Calculated properties

Calculations on Ni6Cu2SnPb11 in #6 with MACE-MPA-0 (machine-learned potential) yield a softest optical mode frequency at q = 0 (negative if unstable) of 35.62 1/cm.